Computed values

MACE-MPA-0 (machine-learned potential) predicts that LuTiNO2 in Imma has a formation energy of -2.70 eV per atom.

MACE-MPA-0 (machine-learned potential) gives hexagonal strontium lithium phosphide SrLiP in P63/mmc (on the lattice of SrLiAs) a bulk modulus of 37 GPa.